Al8SbAs7 (space group F-43m), La on Al's site, an ordered alloy, on the 16e site with 4 As neighbours at a mean 2.48 Å | HSE | dNN(La–As) at q = 0 2.82 Å | displacement of La from the lattice site in charge state 0 0.78 Å
Si3≡Si• dangling bond near the HfO₂/Si(001) interface, 0.7 Å into the Si from interface 2, the lower (001) face of Si against HfO2, total charge 0, reaction: among the atoms of Si-H + HCl, a step that breaks Si-H, O-H and Hf-Cl and forms Si-Cl, Hf-Cl, Hf-H and H-H | r²SCAN + transition-state theory with a kT/h prefactor (remark: one path at one site in one model; a more direct path may be much lower; not checked against measurements) | log10 of the zero-point-energy-corrected forward reaction frequency in Hz (s⁻¹) at 125 °C -4.0 | log10 of the zero-point-energy-corrected forward reaction frequency in Hz (s⁻¹) at 400 °C 3.2 | log10 k_−1 (k_−1 in s⁻¹, reverse step, ZPE-corrected) at 125 °C -6.4 | log10 k_−1 (k_−1 in s⁻¹, reverse step, ZPE-corrected) at 400 °C 1.7
gaseous Ti(CH3)4 | ωB97X-D3(BJ) | dipole moment μ 0.00 D
amorphous HfO2 with 6.7 OH per nm², C atom (in a molecule with no bond to the surface; bonded to H, N and C; one of 2 alike) of intact adsorbed pyrrole, coverage 0.84 per nm² | PBEsol ΔSCF on r²SCAN+rVV10 geometries (remark: not checked against measurements; one small patch, and a learned potential made the glass) | core-level C 1s binding-energy shift (relative to C bonded to H, N and C in gaseous pyrrole) -0.97 eV
titanium carbide (space group #225), F bound to the C vacancy | PBEsol on rescaled r²SCAN geometries (remark: not checked against measurements) | log10 of the vacancy-to-host-atom ratio at which half of the fluorine is trapped at 100 °C -43.8 | log10 of the vacancy-to-host-atom ratio at which half of the fluorine is trapped at 400 °C -24.0 | log10 of the vacancy-to-host-atom ratio at which half of the fluorine is trapped at 800 °C -14.9
amorphous 2:1:2 indium-gallium-zinc oxide, O atom (neighbours Zn at 1.91 Å (which has 3 O), In at 2.23 Å (6 O), In at 2.24 Å (6 O); 2.44 Å from the defect) at an O vacancy with one H 3.3 Å away (charge 0; as H on metal; the missing O was bonded to 1 In, 1 Ga and 1 Zn; the metals nearest to the vacant site are In at 1.7 Å, Zn at 2.1 Å, In at 2.2 Å, Ga at 3.4 Å and In at 3.5 Å) | LAK on r²SCAN geometries (remark: a learned potential made the glass; this form is never the stable one in HSE06) | s-orbital spin population in the atom's PAW sphere 0.004 electrons | np↑ − np↓ within the atomic PAW sphere 0.052 electrons
wurtzite gallium nitride, Pb substitutional on Ga, charge 0, spin 1/2, about C3v symmetry, nucleus: Ga with 4 N at 1.92 to 1.96 Å, 3.96 Å from the atom with the most spin, mean of 6 alike | HSE (remark: the isotropic part lacks core polarization) | principal value of A(⁶⁹Ga) closest to zero -17.5 MHz | ⁶⁹Ga principal hyperfine coupling constant (second largest in magnitude) -18.5 MHz | principal value of A(⁶⁹Ga) with the greatest magnitude -19.0 MHz
homogeneous gas reaction in which PtCl₂(CO) oxidatively adds HBr to afford PtHBrCl₂(CO) | transition-state theory with Eckart tunneling on CCSD(T)//ωB97X-D3(BJ) (remark: the same calculation in ωB97M-V missed its lab check on rates; overstated, as the saddle lies below the reactants; may be far slower at low pressure; its basis overbinds saddles with such heavy atoms, so the barrier is probably too low) | log₁₀ of the rate coefficient in cm³ molecule⁻¹ s⁻¹ at 100 °C in the high-pressure limit -11.7 | log₁₀ of the rate coefficient in cm³ molecule⁻¹ s⁻¹ at 200 °C in the high-pressure limit -12.0 | log₁₀ of the rate coefficient in cm³ molecule⁻¹ s⁻¹ at 300 °C in the high-pressure limit -12.2 | log₁₀ of the rate coefficient in cm³ molecule⁻¹ s⁻¹ at 400 °C in the high-pressure limit -12.3
Al(CH₃CH(CH₂)CH₃)3* + NiCl₂* → Al(CH₃CH(CH₂)CH₃)3Cl* + NiCl* on the Al-terminated Ni₂Al₃(101̄1) surface | harmonic transition-state theory on optB88-vdW//rev-vdW-DF2 (remark: the same calculation in rev-vdW-DF2 missed its lab check on barriers; the barrier may be far too high, as the path may not begin at the reactant's lowest pose; only an estimate, as no saddle converged) | base-10 logarithm of the per-site forward rate constant in s⁻¹ at 200 °C and unit coverages 6.8 | base-10 logarithm of the per-site forward rate constant in s⁻¹ at 300 °C and unit coverages 7.7 | base-10 logarithm of the per-site forward rate constant in s⁻¹ at 400 °C and unit coverages 8.4 | log10 kb (s⁻¹ per site, unit coverages) at 300 °C 6.8
α-cristobalite SiO2(101) with 4.9 single silanols per nm², band of the bend of OH bonded to Si (one mode per cell) at the reacting site after the step O-H* + Ir(EtCp)(cod) → O-Ir(cod)* + EtCpH (cod = 1,5-cyclooctadiene), 1.6 nm² cell | rev-vdW-DF2 (remark: not checked against measurements; the product may have lower forms) | IR intensity per cell with the field normal to the surface 27 km/mol
divanadium nitride (space group #162), Mn substitutional on N, the lowest of the inequivalent sites | r²SCAN (remark: not checked against measurements) | defect formation energy of dissolved Mn, chemical potentials set by bulk Mn and N₂ 6.19 eV
the reaction CuI* + Al* → AlI* + Cu* on Al-terminated θ-CuAl2(001) precovered with 15.7 Al per nm², 1.46 nm² cell | r²SCAN+rVV10//rev-vdW-DF2 (remark: the same calculation in rev-vdW-DF2 missed its lab check on clean surfaces' barriers; the surface itself rearranges; it may split as it lands; the barrier may be too low, as DFT didn't follow the whole path; DFT didn't follow the whole path) | ETS − EIS, with the reactants adsorbed separately as the initial state 0.48 eV
AlGaSb₂ (space group #115), Y substitutional on Al, an ordered alloy, with the pure elements as reservoirs | HSE (remark: a hybrid suits this metal reservoir poorly; not checked against measurements) | defect formation energy E^f for a mid-gap Fermi level 0.03 eV | most stable charge state with the Fermi level at midgap 0.00 e | E_f(q = 0, EF = E_VBM) 0.03 eV
fluorinated rutile GeO₂ (110) facet (initially 5.6 bridging and 5.6 terminal F/nm²) at a surface uptake of 0.9 HF/nm², removal of one surface atom as GeF4(g), 1.07 nm² cell | RPBE//r²SCAN+rVV10 (remark: not checked against measurements; an upper bound; sensitive to the slab's thickness) | lowest removal energy found among the sites, with any ligands supplied by the surface 0.30 eV
gas-phase reaction Rh(EtCp)(CO)2 + NH₂ ⟶ Rh(cyclo[C(CH₂CH₂)CHCHCHCH])(CO)₂ + NH₃, an abstraction | PBE0-D3(BJ)//ωB97X-D3(BJ) (remark: the same calculation in ωB97M-V missed its lab check on activation energies) | activation enthalpy at 298 K relative to the separated reactants on the doublet surface 14.1 kJ mol⁻¹
AlSc (space group #221), Mg substitutional on Sc | RPBE on r²SCAN geometries (remark: not checked against measurements) | defect formation energy of dissolved Mg, chemical potentials fixed by bulk Mg and bulk Sc 0.81 eV
HZO (space group #7), complex of a Ga substitutional on Hf and a F substitutional on O, polar orthorhombic phase, Hf and Zr in alternate (001) planes, charge +1, spin 1/2, on the O site with 2 Hf and 1 Zr at a mean 2.11 Å, about C1 symmetry, nucleus: Zr with 7 O at 2.02 to 2.37 Å, 2.37 Å from the atom with the most spin | HSE (remark: a lower, rearranged state exists) | CQ(⁹¹Zr) -45.7 MHz | nuclear quadrupole coupling asymmetry η 0.17 | net spin within the atom's Voronoi cell -0.009 electrons | s-orbital spin population in the atom's PAW sphere -0.002 electrons | Np↑ − Np↓ in the atom's PAW sphere -0.001 electrons | d-orbital spin population in the atom's PAW sphere -0.006 electrons
amorphous In-Ga-Zn oxide (In:Ga:Zn = 3:1:1), Ga atom (neighbours O at 1.83, 1.84, 1.92 and 2.01 Å; H at 1.79 Å; nearest metal Ga at 2.99 Å; 1.79 Å from the defect) at an O vacancy with one H 2.1 Å away (charge -1; as H on metal; the missing O was bonded to 1 In and 3 Zn; the metals nearest to the vacant site are Zn at 1.6 Å, Zn at 1.9 Å, In at 2.0 Å, Zn at 2.7 Å and Zn at 3.3 Å) | r²SCAN (remark: such values missed their lab check; a learned potential made the glass; it may ionize in a larger cell; metals trap two of the electrons, and in HSE06 such forms are almost never as stable as charge +1) | nuclear quadrupole coupling constant C_Q of ⁷¹Ga -25.3 MHz | asymmetry parameter of the nuclear quadrupole interaction 0.10
Si cluster model Si(SiH₃)₃-H undergoing Si-H oxidation by H₂O₂ in water, 2 further explicit waters, etchant at 1 mol/L, multistep oxidation | B3LYP-D4/C-PCM (remark: this method missed its lab check) | increase in Gibbs energy at 25 °C across the pair of points setting the barrier in ωB97M-V 134.5 kJ mol⁻¹
beta-Ga2O3 (space group C2/m), Ti on Ga's site next to Zn on Ga's site, charge +1, spin 1/2, on the Ga site with 4 O at a mean 1.84 Å and the Ga site with 6 O at a mean 2.00 Å, about C1 symmetry, nucleus: O with 2 Ga at 1.91 to 2.04 Å and 1 Zn at 1.99 Å, with the most spin | HSE | ¹⁷O principal hyperfine coupling constant (smallest in magnitude) 44.7 MHz | intermediate-magnitude principal value of the ¹⁷O hyperfine tensor 45.4 MHz | ¹⁷O A-tensor eigenvalue of largest magnitude -294 MHz | core contribution to the ¹⁷O Fermi contact term 97.4 MHz
reconstructed F-terminated a-Al₂O₃ surface, one impact of a neutral 5 eV H atom, incident along the normal, on a line that passes 1.32 Å from F 0.7 Å above the top and 1.45 Å from Al 0.5 Å below the top, slab at 0 K | r²SCAN molecular dynamics (remark: one trajectory, not a mean; a learned potential made the glass) | largest depth attained by H along the inward normal from the uppermost host atom (negative above it) 0.76 Å | projectile–Al d_min over the whole run 1.59 Å | projectile–F d_min over the whole run 1.42 Å | projectile–O d_min over the whole run 0.90 Å | largest kinetic energy acquired by a recoiling Al atom of the target 0.07 eV | largest kinetic energy acquired by a recoiling O atom of the target 0.16 eV
zinc-blende GeSi, Sc substitutional on Si, in the growth that favours it most, with chemical potentials relative to the elements of -1.79 eV for Sc and 0 eV for Si | r²SCAN with HSE06 band edges (remark: not converged with the cell's size; not checked against measurements) | E_f(q = +1, EF = E_VBM) 3.29 eV
multilayer WS₂ with 5 layers in AbA–BcB–CaC–AbA–BcB registry, sites lettered from the bottom, anions in capitals | optB86b-vdW (remark: not checked against measurements; this method probably binds layers somewhat too strongly) | binding energy per interface between layers 25.10 meV/Å^2
reaction SiH3CH3* → CH3* + SiH3* on Si-terminated MnP-type RhSi(011) (axes b < a < c) precovered with 20.2 Rh per nm², 1.58 nm² cell | r²SCAN+rVV10//rev-vdW-DF2 (remark: the same calculation in rev-vdW-DF2 missed its lab check on clean surfaces' barriers; it may split as it lands; the path may rise further; only an estimate, as no saddle converged; further bonds break past the saddle) | energy barrier for the surface reaction from the adsorbed initial state 0.01 eV